With vdW-DF3-opt1, we obtain for monoclinic Be2F3I [#8] a ΔEf of -2.59 eV/atom.

Calculations on MoWSi2C4 [P3m1] with DFT (r2SCAN) yield a ΔEf of 0.13 eV/atom.

With DFT-PBEsol, we obtain for MnAgZnIn [P4mm] (remark: doubtful: it relaxed to a cell whose proportions differ from the given one's by over 8%) a ΔEf of 0.08 eV/atom.

With PET-OMat-S (machine-learned potential), we obtain for orthorhombic AlPd2Ga [#63] a ΔEf of -0.71 eV/atom.

With DFT-PBEsol, we obtain for KNaZn2P2 [P-3m1] a ΔEf of -0.43 eV/atom.

With PET-MAD-S 1.6 (machine-learned potential), we obtain for orthorhombic SrAg2GaSn [#44] a ΔEf of -0.37 eV/atom.

With TM, we obtain for trigonal CrGa2O4 [#164] (remark: doubtful: it includes the strain energy of another functional's geometry) a ΔEf of -1.75 eV/atom.

With DFT (LDA), we obtain for Al2S2Se [Imm2] a ΔEf of -1.04 eV/atom.